| compound | space group | method | remark | formation energy referenced to the P-1 phases of KC4N3 and CsC4N3 [meV per atom] |
|---|---|---|---|---|
| CsKC8N6 | Cm | LDA | doubtful: it includes the strain energy of another functional's geometry | 2.071 |